Computed values

amorphous SiO2 with 4.1 OH per nm², dimethylbis(methylcyclopentadienyl)hafnium adsorbed on a full inhibitor layer of acetic acid (bound by AcOH + OH* → C2H3O2* + H2O; 3.4 per nm²), less one molecule per cell,, 1.45 nm² cell, gas at 10 Pa / transition-state theory on rev-vdW-DF2//r2SCAN+rVV10 (remark: not checked against measurements; one patch of a glass that a learned potential made; the slab has a lower form; with estimated vibrations) / lg θeq for molecular adsorption at 250 °C, with no reactions considered: -8.5